DFT results

## ReTi₂ (space group P3̄m1, trigonal)
r2SCAN results
magnetic moment: 0.00 μ_B/atom

## OSZn₂ (space group I4̄2d, tetragonal)
r2SCAN results
magnetic moment: 0.00 μ_B/atom

## NaAu3O4 (space group Pm-3n)
r2SCANh results
magnetic moment: 0.00 μ_B/atom

## Al₄As₄SeZn (space group R3m, rhombohedral)
HSE06 results
magnetic moment: 0.00 μ_B/atom

## CuIn3P2Te2 (space group P-4m2)
r2SCAN+rVV10 results
magnetic moment: 0.00 μ_B/atom

## CsLaS2 (space group R-3m)
r2SCAN results
magnetic moment: 0.00 μ_B/atom

## CsHgScTe₃ (space group Cmcm, orthorhombic)
r2SCAN+rVV10 results
magnetic moment: 0.00 μ_B/atom

## Cu3TaSe3S (space group R3m)
r2SCAN results
magnetic moment: 0.00 μ_B/atom

## Bi₂₅O₃₉Tl (space group P1, triclinic)
r2SCAN+rVV10 results
magnetic moment: 0.00 μ_B/atom

## GeLiZn (space group Imm2, orthorhombic)
r2SCAN results
magnetic moment: 0.00 μ_B/atom

## AlGa₂Y₆ (space group Pnma, orthorhombic)
r2SCAN results
remark: the magnetic order is undecided
magnetic moment: 0.27 μ_B/atom

## Ag₃Ga₈Mg₃ (space group Immm, orthorhombic)
r2SCAN results
magnetic moment: 0.00 μ_B/atom

## BiSb (bismuth antimonide) (space group R3m, rhombohedral)
r2SCAN+D4 results
magnetic moment: 0.00 μ_B/atom

## Ag₂HgSe₃SnTe (space group P1, triclinic)
optB86b-vdW results
magnetic moment: 0.00 μ_B/atom

## Fe4Al (space group I4/m)
r2SCAN results
magnetic moment: 1.97 μ_B/atom

## SSe₃Zn₄ (space group R3m, rhombohedral)
r2SCAN results
magnetic moment: 0.00 μ_B/atom

## Ta₅Ti₂ (space group C2/m, monoclinic)
r2SCAN results
magnetic moment: 0.00 μ_B/atom

## AsMgPSi (space group I2₁2₁2₁, orthorhombic)
HSE06 results
magnetic moment: 0.00 μ_B/atom

## Si₂Y₃ (space group P4/mbm, tetragonal)
optB86b-vdW results
magnetic moment: 0.00 μ_B/atom

## Ca₂HoO₆Ta (space group P2₁/c, monoclinic)
r2SCANh results
remark: 4f moments left out
magnetic moment: 0.00 μ_B/atom

## As₃NbO₈ (space group Pc, monoclinic)
r2SCAN results
magnetic moment: 0.00 μ_B/atom

## Pd4GaSn (space group Pnma)
r2SCAN results
magnetic moment: 0.00 μ_B/atom

## C₄HfZr₃ (space group Pm3̄m, cubic)
r2SCAN results
magnetic moment: 0.00 μ_B/atom

## Bi2SiSe4 (space group R3m)
r2SCAN+rVV10 results
magnetic moment: 0.00 μ_B/atom